{"compound": "Sr2PtNiO6", "space_group": "R-3", "method": "DFT-r2SCAN", "remark": "doubtful: it includes the strain energy of another functional's geometry", "energy of formation [eV/atom]": -1.73}
{"compound": "Mg4IrAuIn2", "space_group": "P-6m2", "method": "PET-MAD-S 1.6 (machine-learned potential)", "energy of formation [eV/atom]": -0.41}
{"compound": "C4H6Cl10Si4", "space_group": "P-1", "method": "r²SCAN+D3(BJ)", "remark": "doubtful: the cell isn't fully relaxed", "energy of formation [eV/atom]": -0.89}
{"compound": "K2InSbI6", "space_group": "R3", "method": "rSCAN", "remark": "doubtful: it includes the strain energy of another functional's geometry", "energy of formation [eV/atom]": -1.05}
{"compound": "Zn2CdS3", "space_group": "Cmc21", "method": "DFT-r2SCAN", "energy of formation [eV/atom]": -0.94}
{"compound": "LaZnAlGaPb", "space_group": "P4mm", "method": "DFT-r2SCAN", "energy of formation [eV/atom]": -0.33}
{"compound": "VRu2TiN4", "space_group": "P3m1", "method": "MACE-MPA-0 (machine-learned potential)", "energy of formation [eV/atom]": -0.40}
{"compound": "SbSO", "space_group": "I4/mmm", "method": "TM", "energy of formation [eV/atom]": -0.85}
{"compound": "TiWAl6", "space_group": "C2/m", "method": "PET-OMat-S (machine-learned potential)", "energy of formation [eV/atom]": -0.29}
{"compound": "Cs3RbNa2BiAs", "space_group": "P3m1", "method": "r²SCAN+D3(BJ)", "remark": "doubtful: it includes the strain energy of another functional's geometry", "energy of formation [eV/atom]": -0.49}
{"compound": "CoAg3Cu4", "space_group": "P2/m", "method": "DFT-PBEsol", "energy of formation [eV/atom]": 0.21}
{"compound": "HfScRu", "space_group": "Pmmm", "method": "PET-OMat-S (machine-learned potential)", "energy of formation [eV/atom]": -0.43}
{"compound": "Ag2InCl5", "space_group": "Cmcm", "method": "DFT-r2SCAN", "remark": "doubtful: it includes the strain energy of another functional's geometry", "energy of formation [eV/atom]": -0.95}
{"compound": "Y5AsSe4", "space_group": "Immm", "method": "vdW-DF3-opt1", "remark": "doubtful: it includes the strain energy of another functional's geometry", "energy of formation [eV/atom]": -1.85}
{"compound": "Ba2CoLiN", "space_group": "P4/mmm", "method": "DFT (LDA)", "energy of formation [eV/atom]": -0.39}
{"compound": "Zr8Fe3Pt", "space_group": "C222", "method": "DFT (LDA)", "remark": "doubtful: it includes the strain energy of another functional's geometry", "energy of formation [eV/atom]": -0.31}
{"compound": "Mo3Ru2Cu3", "space_group": "R32", "method": "vdW-DF-cx", "remark": "doubtful: it includes the strain energy of another functional's geometry", "energy of formation [eV/atom]": 0.26}
{"compound": "CaPbHgO2Cl2", "space_group": "Cm", "method": "DFT-r2SCAN", "energy of formation [eV/atom]": -1.73}
{"compound": "Ca2Co3Ag", "space_group": "R-3m", "method": "r²SCAN+rVV10", "energy of formation [eV/atom]": 0.10}
{"compound": "Ta2IrAl5", "space_group": "C2/m", "method": "optB88-vdW", "remark": "doubtful: it includes the strain energy of another functional's geometry", "energy of formation [eV/atom]": -0.26}
{"compound": "CoPtSe4", "space_group": "C2/m", "method": "r²SCAN+rVV10", "energy of formation [eV/atom]": -0.39}
{"compound": "Hf2WSi3C6", "space_group": "P3m1", "method": "PET-OMat-S (machine-learned potential)", "energy of formation [eV/atom]": 0.04}
{"compound": "SnMoS4", "space_group": "P2/m", "method": "optB88-vdW", "energy of formation [eV/atom]": -0.74}
{"compound": "Ta3ReS6Se2", "space_group": "Imm2", "method": "DFT (LDA)", "remark": "doubtful: it includes the strain energy of another functional's geometry", "energy of formation [eV/atom]": -1.05}